Calculated properties

Q: What does r2SCAN give for Ti$_{2}$RuZn (No. 123)?
A: The lattice constant a is 3.088 Å, the lattice constant c is 6.217 Å, the density is 7.344 g/cm³, the mean distance to the nearest neighbour is 2.666 Å, the shortest distance from Zn to its first shell of neighbours is 2.709 Å and the longest distance from Zn to its first shell of neighbours is 2.709 Å.